Calculated properties

Q: What does BEEF-vdW give for VLiSe3 in Cm?
A: The average electron effective mass is 1.84 mₑ.

Q: What does r2SCAN give for Ga4InP3As2 in I-4m2?
A: The average electron effective mass is 0.09 mₑ.